DFT results

| Compound | Case | Functional | Remark | Result |
|---|---|---|---|---|
| a-InGaZnO₄ at a low density of 4.75 g/cm³ | Ga atom (bonded to 4 O; 3.68 Å from the defect) at an O vacancy holding one H (charge +1; as H on metal; the missing O was bonded to 3 In; nearest metals In at 2.2 Å, In at 2.2 Å, In at 3.0 Å, Zn at 3.2 Å and In at 3.7 Å) | HSE06 on r2SCAN geometries | such values missed their lab check; a learned potential made the glass | NQCC C_Q for Ga-71 20.2 MHz |
| a-SiO₂ slab with 4.1 surface OH per nm² | 2,2,6,6-tetramethyl-3,5-heptanedione (enol) adsorbed, 1.45 nm² periodic slab, gas held at 10 Pa | transition-state theory on HSE06-D3(BJ)//r2SCAN+rVV10 | not checked against measurements; one patch of a glass that a learned potential made; the slab has a lower form | log10 of the equilibrium site occupancy (fraction of sites) by the intact molecule at 250 °C, neglecting reactions -2.5 |